Simulation summary

r2SCAN+rVV10 run on a free-standing (111) film of 5 cation layers cut from polar orthorhombic (Pca21) Hf0.5Zr0.5O2, polar axis c, Hf and Zr in alternate planes, with 1 × (O²⁻ added on the positive face and O²⁻ taken off on the negative face) per 45 Å² cell (remark: not checked against measurements; it may have no barrier to the lower form; only metastable) finished: effective coordination number in cation layer 1 (counted from the polarization's positive face) = 5.4, effective coordination number in cation layer 2 (counted from the polarization's positive face) = 6.5, effective coordination number in cation layer 3 (counted from the polarization's positive face) = 6.6, effective coordination number in cation layer 4 (counted from the polarization's positive face) = 6.5, effective coordination number in cation layer 5 (counted from the polarization's positive face) = 5.4
r2SCAN+rVV10 run on self-standing CeO₂(100) film of 6 cationic layers derived from the bulk Fm-3m fluorite structure, with 2 adsorbed H₂O per face in a 29 Å² surface unit cell (remark: not checked against measurements) finished: effective coordination number in cation layer 1 (counted from the surface, mean of both faces) = 7.9, effective coordination number in cation layer 2 (counted from the surface, mean of both faces) = 7.9, effective coordination number in cation layer 3 (counted from the surface, mean of both faces) = 8.0